| formula | space group | case | theory | calculated minimum direct energy gap [eV] |
|---|---|---|---|---|
| Sc2TaNbO8 | Cmmm | (010)-oriented surface, 10.4 Å thick film | HSE06 | 3.437 |